According to r2SCAN, the (11-20) C1 Ge1 Si2 surface (space group R3m, #160) (6.7 Å thick film) has a DOS within ~0.2 eV of E<sub>F</sub> of 0.256 states/eV per atom.